TiCuAuGa intermetallic (#216) by r2SCAN meta-GGA -> reflectance at 450 nm 39 %, reflectance at 550 nm 43 %, reflectance at 633 nm 49 %, reflectance at 650 nm 50 %